First-principles data

We ran r2SCANh on LiCoPO4 (Pnma) (element: Li) and found that its mean binding energy E_b of the Li atoms is 4.31 eV, its average potential vs. Li metal for complete Li removal is 4.31 V, its relative volume increase over the lattice with all lithium extracted is 5.4 %, its calculated E_g of the Li-free host is 2.38 eV and its V_avg for complete Li removal is 4.31 V.